crystal  space group  functional  calculated direct gap Eg^dir [eV]  calculated band gap with SOC [eV]
orthorhombic CaPdO3  Imma, orthorhombic  HSE06 hybrid DFT  1.62  1.21